Computed values

Task: estimate the DFT (LDA) result for VMnFeGa in P-43m (remark: doubtful: it includes the strain energy of another functional's geometry).
Answer: formation energy -0.10 eV atom⁻¹

Task: estimate the SevenNet-0 (machine-learned potential) result for lanthanum pyrosilicate (La$_2$Si$_2$O$_7$) in C2/m, #12.
Answer: formation energy -3.24 eV atom⁻¹

Task: estimate the DFT (PBEsol) result for C4H7BrINS2 in Cc.
Answer: formation energy -0.17 eV atom⁻¹

Q: What does vdW-DF-C09 give for Zn$_2$AuGaSe$_4$ in Amm2, #38?
A: The formation energy is -0.32 eV atom⁻¹.